First-principles data

We ran PET-OMat-S (machine-learned potential) on Cs2SnBrI3 (space group I4mm, tetragonal) and found that its mean atomic volume is 53.4 Å^3/atom.